formula & space group & method & result \\
\hline
SrMg6Ga2 & P4/mmm, tetragonal & DFT (r2SCAN) & magnitude of CQ(Ga) 8.38 MHz; highest ν_NQR(Ga) 4.19 MHz \\
FrSrSb & P4/nmm, tetragonal & r2SCAN+rVV10 & volume per atom 48.0 Å^3/atom \\
Y4Pd3Ge & Pmm2, orthorhombic & DFT (r2SCAN) & bulk modulus B0 88 GPa \\
Bi6CoO8(SO4)2 & C2 & r2SCAN+U & magnetic moment per atom 0.12 Bohr magnetons per atom \\
K2Cd(SeCN)4·2H2O & C2/c & r2SCAN+rVV10 & dE_g/dP -86.6 meV/GPa; calculated volumetric deformation potential of the energy gap 1.24 eV; calculated volume deformation potential of the minimum direct band gap 1.21 eV; bulk modulus B 14.3 GPa \\
RaSn2O2(OH)2 & P21/m & r2SCAN+rVV10 & calculated lowest direct bandgap including spin-orbit interaction 2.46 eV \\
PdCuAu4 & C2/m & DFT (r2SCAN) & orbital-resolved DOS at EF for Pd 4d (eV⁻¹ per Pd atom) 0.28; orbital-resolved DOS at EF for Cu 3d (eV⁻¹ per Cu atom) 0.093; orbital-resolved DOS at EF for Au 5d (eV⁻¹ per Au atom) 0.082 \\
La3Cu4In7 & C2/m, monoclinic & DFT (r2SCAN) & n(La 5d) per atom summed over filled states 2.2; occupied La 5d band center relative to the Fermi level -2.09 eV; n(La 4f) per atom summed over filled states 0.1; occupied La 4f band center relative to the Fermi level -1.50 eV; n(Cu 3d) per atom summed over filled states 9.7; occupied Cu 3d band center relative to the Fermi level -3.06 eV \\